Calculated properties

La6PtZn5 (Cmmm) was studied in vdW-DF3-opt1, where its calculated electronic band gap equals 0.00 eV.
C2InSSc4 (P-6m2) was studied in r2SCAN, where its a equals 3.398 Å and its unit cell dimension c equals 13.63 Å.
A (110) film of SrCa4Mg (about 8 Å thick (on the ordered crystal's own axes), with Ba for the outermost Ca) was studied in AM05, where its D(E) averaged from about 0.2 eV below to about 0.2 eV above EF equals 1.376 states/eV per atom.
A neutral Zn interstitial in BaSrZn2 (R3m) (28-atom cell) was studied in r2SCAN+SOC, where its D(E) averaged from about 0.4 eV below to about 0.4 eV above EF equals 0.903 states/eV per atom.